## ordered Cd$_{0.5}$Zn$_{0.5}$O (#160), under biaxial strain of -0.5% in the (11$\bar{2}$0) plane
PBE+D4 results
lowest optical phonon at the zone centre (negative if imaginary): 53.25 cm⁻¹

## TaVC (#156)
PET-OMat-S (machine-learned potential) results
lowest optical phonon at the zone centre (negative if imaginary): 171.2 cm⁻¹